At the PBE0-D3(BJ) level, the gas-phase reaction PMe2Cl → PMe2 + Cl shows an interatomic distance from phosphorus to the chlorine atom of the leaving ligand in the reactant of 2.078 angstrom, an overall Wiberg-Mayer bond order between the leaving ligand and the rest of the complex of 0.88, a relaxed bond force constant k_relaxed for the bond that dissociates of 239 N/m, a Bader fragment charge of the leaving ligand before dissociation of -0.61 e and an electronic dissociation energy to unrelaxed fragments of 362 kJ/mol.